Computed values

With HSE06 hybrid DFT, we obtain for V substituting for Zr in ZrTaC2 (R-3m) (1 in 8) a DOS within ~0.4 eV of E$_{F}$ of 0.237 states/eV per atom. Calculations on Ag$_{4}$Zn$_{5}$ (I4/mmm) with r2SCAN+rVV10 yield a DOS within ~0.4 eV of E$_{F}$ of 0.229 states/eV per atom. Calculations on substitutional P on the S site in Sc$_{3}$Te$_{2}$S$_{2}$ (P$\bar{1}$) (on 1 of 10 sublattice sites) with HSE06 hybrid DFT yield a DOS within ~0.4 eV of E$_{F}$ of 0.223 states/eV per atom. Calculations on Ba$_{2}$IrNiO$_{6}$ (Fm$\bar{3}$m) with GGA-PBEsol (remark: doubtful: the moment doesn't fit the electron count, so bands are partly filled on this k-mesh) yield a DOS within ~0.4 eV of E$_{F}$ of 0.502 states/eV per atom, a spin polarization around the Fermi energy of 5.43 % and a maximum site-projected spin moment of 1.651 μ_B. With GGA-PBEsol, we obtain for substitutional Ba on the Sr site (site 3 of 3) in Sr$_{5}$Au$_{4}$Ge (P4/mmm) (on 1 of 20 sublattice sites) a DOS within ~0.4 eV of E$_{F}$ of 0.554 states/eV per atom. With GGA-PBEsol, we obtain for substitutional Pb on the In site (10-fold site) in Au$_{6}$AgIn$_{2}$Sb (Cm) (on 1 of 6 sublattice sites) a DOS within ~0.4 eV of E$_{F}$ of 0.304 states/eV per atom. With GGA-PBEsol, we obtain for MnFe$_{2}$Co$_{8}$Ni (Cmm2) (remark: doubtful) a DOS within ~0.4 eV of E$_{F}$ of 1.239 states/eV per atom, a spin polarization around the Fermi energy of -36.07 % and a maximum site-projected spin moment of 2.455 μ_B. Calculations on Sb substituting for Si in MoNi2Si2 (P4/mbm) (1 in 12) with HSE06 hybrid DFT yield a DOS within ~0.4 eV of E$_{F}$ of 0.182 states/eV per atom. Calculations on FePt2Ni (P4/mmm) with r2SCAN meta-GGA yield a DOS within ~0.4 eV of E$_{F}$ of 0.657 states/eV per atom, a spin polarization around the Fermi energy of -59.61 % and a maximum site-projected spin moment of 3.453 μ_B. Calculations on substitutional Zr on the Ta site in TaMoN (P4/nmm) (on 1 of 8 sublattice sites) with r2SCAN meta-GGA yield a DOS within ~0.4 eV of E$_{F}$ of 0.257 states/eV per atom. With HSEsol, we obtain for substitutional Al on the Co site in cubic Laves phase TaCo$_{2}$ (on 1 of 16 sublattice sites) (remark: doubtful: the run may have ended in a false, metastable or unconverged electronic or spin state) a DOS within ~0.4 eV of E$_{F}$ of 0.449 states/eV per atom, a spin polarization around the Fermi energy of 19.42 %, a total spin moment per cell of 35.46 μ_B and a maximum site-projected spin moment of 2.193 μ_B. Calculations on substitutional As on the O site (next to 4 Cu) in Ag$_{2}$Cu$_{2}$O$_{3}$ (Fddd) (on 1 of 12 sublattice sites) with DFT-LDA yield a DOS within ~0.4 eV of E$_{F}$ of 0.305 states/eV per atom, a total spin moment per cell of 0.000 μ_B and a maximum site-projected spin moment of 0.000 μ_B. Calculations on a neutral Ag vacancy in NiAgCu5 (I4mm) (35-atom cell) with r2SCAN meta-GGA yield a DOS within ~0.4 eV of E$_{F}$ of 0.541 states/eV per atom. With r2SCAN+SOC, we obtain for a neutral Zr vacancy (15-fold site) in Zr3PtN (Cmcm) (30-atom cell) a DOS within ~0.4 eV of E$_{F}$ of 0.592 states/eV per atom. With HSE06 hybrid DFT, we obtain for a neutral Ni antisite on the Ge site in Heusler LiNi$_{2}$Ge (calculated in a cell of 32 atoms) a DOS within ~0.4 eV of E$_{F}$ of 0.456 states/eV per atom. With HISS, we obtain for 1T-TiTe2 (P-3m1) a DOS within ~0.4 eV of E$_{F}$ of 0.238 states/eV per atom.